* Hf₂TaRh [P4/mmm]: r2SCAN volume 18 Å^3/atom
* C8H18N3OP [P-1]: r2SCAN+rVV10 hole mass 6° off the c-axis 8.3 mₑ, valence-band hole effective mass at an angle of 28° to the reciprocal axis a* 28 mₑ, effective mass of holes at an angle of 2° to [11̄0] 44 mₑ